compound & system & method & remark & phonon frequency at the scattering resonance [THz] \\
\hline
4H-silicon carbide & Zn atom occupying a C lattice site (ZnC), 4H, C(h) site, neutral charge state, 2 unpaired electrons & PBEsol (partly with r²SCAN force constants) + T-matrix & not checked against measurements; leaves out scattering by the defect's spin or reorientation; from a small supercell, whose images affect the defect strongly; sensitive to a small gap between the defect's levels & 3.5 \\